Calculated properties

crystal; functional; r(Sn–Br) for the bond formed in the first product [Å]; MBO of the newly formed Sn–Br bond in product 1; Sn Hirshfeld charge (first product) [e]; interatomic distance R(H-Cl) of the newly created bond in the second product [Å]; MBO(H–Cl) for the new bond in the second product
gas-phase reaction SnCl2 + HBr → SnBrCl + HCl; ωB97X-D3(BJ); 2.49; 1.04; 0.46; 1.28; 0.99